1. NaPd2H2 (space group No. 166): r²SCAN volume per atom 11.1 A^3/atom
2. NdMnSb2 (space group No. 129): r²SCAN (remark: 4f moments left out; the magnetic order is undecided) maximum local magnetic moment 4.15 Bohr magnetons, saturation magnetization 0.00 T, Fermi-level spin polarization magnitude 0.0 %, energy of the lowest non-ferromagnetic order relative to the ferromagnetic state -3 meV per magnetic atom
3. CsLi3(N3)4 (space group No. 12): r²SCAN net spin moment 0.00 μ_B/atom
4. CeMgAg2 (space group No. 225): GGA-PBE E_f -0.18 eV/atom